First-principles data

Task: estimate the rSCAN result for cubic PbZrO3 in No. 221 (remark: doubtful).
Answer: hole mass (harmonic mean over directions) 1.614 m_e